TlBi$_2$Cl$_7$ (space group P-1, no. 2) / r²SCAN+rVV10 / total magnetic moment per atom 0.0 μ_B/atom
Ba$_3$Si$_6$O$_{12}$N$_2$ (space group P-3, no. 147) / DFT-r2SCAN / total magnetic moment per atom 0.0 μ_B/atom
Na$_2$ThAs$_2$ (space group P-3m1, no. 164) / DFT-r2SCAN / total magnetic moment per atom 0.0 μ_B/atom
ZrSn$_2$O$_6$ (space group P4$_2$/mnm, no. 136) / DFT-r2SCAN / total magnetic moment per atom 0.0 μ_B/atom